Simulation summary

Task: estimate the GGA-PBEsol result for YScBN3 [Imm2].
Answer: ρ 4.456 g/cc, mean nearest-neighbor separation 1.919 Å, a-axis lattice constant 3.120 Å, b-axis length 3.757 Å, cell parameter along the c axis 11.87 Å and mean B-site bond distance (CN = 6) 2.107 Å

Task: estimate the r²SCAN result for KScSn2O6 [Amm2].
Answer: ρ 5.220 g/cc, mean nearest-neighbor separation 2.094 Å, a-axis lattice constant 8.048 Å, b-axis length 5.641 Å, cell parameter along the c axis 5.851 Å and mean Sn-site bond distance (CN = 4) 2.021 Å

Task: estimate the GGA-PBEsol result for zinc blende GaN [F-43m] (remark: doubtful).
Answer: ρ 6.117 g/cc
As measured, it has a density of 6.095 g/cm³ (zincblende).

Q: What does GGA-PBE give for Al3Ge [P6_3/mmc]?
A: The ρ is 3.687 g/cc, the mean nearest-neighbor separation is 2.870 Å, the a-axis lattice constant is 5.757 Å, the cell parameter along the c axis is 4.819 Å and the mean Al-site bond distance (CN = 12) is 2.902 Å.

Q: What does GGA-PBEsol give for Ga2PBr [P4/mmm]?
A: The ρ is 5.331 g/cc, the mean nearest-neighbor separation is 2.943 Å, the a-axis lattice constant is 4.957 Å, the cell parameter along the c axis is 3.173 Å and the mean Ga-site bond distance (CN = 8) is 2.943 Å.

Q: What does GGA-PBE give for ordered In0.5Al0.5N [P3m1]?
A: The ρ is 5.318 g/cc, the mean nearest-neighbor separation is 1.967 Å, the a-axis lattice constant is 3.336 Å, the cell parameter along the c axis is 5.500 Å and the shortest In nearest-neighbor distance is 2.115 Å.

Q: What does GGA-PBE give for ZrSi2Nb2N5 [R3m]?
A: The ρ is 6.637 g/cc, the mean nearest-neighbor separation is 2.065 Å, the a-axis lattice constant is 2.927 Å, the cell parameter along the c axis is 40.78 Å and the mean Si-site bond distance (CN = 6) is 2.000 Å.

Task: estimate the GGA-PBEsol result for In2GaSb2As [Imm2].
Answer: ρ 5.644 g/cc, mean nearest-neighbor separation 2.610 Å, a-axis lattice constant 4.403 Å, b-axis length 13.27 Å, cell parameter along the c axis 6.223 Å and mean Sb-site bond distance (CN = 4) 2.761 Å

Task: estimate the GGA-PBEsol result for cubic K3Bi [Fm-3m].
Answer: ρ 3.468 g/cc, mean nearest-neighbor separation 3.702 Å, a-axis lattice constant 8.549 Å and mean K-site bond distance (CN = 8) 3.702 Å
Measurements on it find a = 8.805 Å (HT, BiF3 type, phase stable above 673 K). Measurements on K3Bi (hexagonal, P63/mmc) find a density of 2.98 g/cm³ (calculated (X-ray) density).

Task: estimate the GGA-PBEsol result for RbBaI3 [Pnma].
Answer: ρ 4.451 g/cc, mean nearest-neighbor separation 3.453 Å, a-axis lattice constant 9.076 Å, b-axis length 5.132 Å, cell parameter along the c axis 19.33 Å and mean Ba-site bond distance (CN = 6) 3.459 Å

Task: estimate the GGA-PBEsol result for delta-NbN.
Answer: ρ 8.449 g/cc, mean nearest-neighbor separation 2.190 Å, a-axis lattice constant 4.380 Å and mean Nb-site bond distance (CN = 6) 2.190 Å
As measured, it has a density of 8.4 g/cm³ (fcc, 298 K) and a = 4.375 Å (B1).

Q: What does GGA-PBEsol give for Cd3SnTe4 [Pm-3m]?
A: The ρ is 7.195 g/cc, the mean nearest-neighbor separation is 3.032 Å, the a-axis lattice constant is 6.064 Å and the mean Cd-site bond distance (CN = 6) is 3.032 Å.